Calculated properties

formula, system, functional, remark, "log10 of the reactive sticking coefficient at 300 °C, neglecting site blocking by the layer"
the reaction HCHO* → CH2* + O* on Mo(110) precovered with 1.1 PhMe per nm², 1.75 nm² cell, harmonic transition-state theory on optB88-vdW//rev-vdW-DF2, the same calculation in rev-vdW-DF2 missed its lab check on clean surfaces' barriers; any barrier to entering the layer is left out, 0.0
reaction H2O2* → 2 OH* on Rh(111) precovered with 2.5 Me-amd per nm², "1.57 nm² cell, Me-amd: N,N'-dimethylacetamidinate", harmonic transition-state theory on RPBE//rev-vdW-DF2, any barrier to entering the layer is left out, -3.7
reaction Ru(C6H6)(chd)* → Ru(C6H6)* + chd* on Ru(10-15) precovered with 1.2 chd per nm², "1.69 nm² cell, chd: 1,3-cyclohexadiene", harmonic transition-state theory on r²SCAN+rVV10//rev-vdW-DF2, "the same calculation in rev-vdW-DF2 missed its lab check on clean surfaces' barriers; DFT didn't follow the whole path; may be too fast, as any rise to the separated fragments isn't counted", 0.0
the reaction Ir(CH2CHCH2)3* → Ir(CH2CHCH2)2(CH2CHCH)* + H* on Ir(111) precovered with 3.1 CH2CHCH2 per nm², 1.61 nm² cell, harmonic transition-state theory on rev-vdW-DF2, "this method missed its lab check on clean surfaces' barriers; the barrier may be far too high, as the path may not begin at the reactant's lowest pose; any barrier to entering the layer is left out; may be too fast, as any rise to the separated fragments isn't counted", -1.8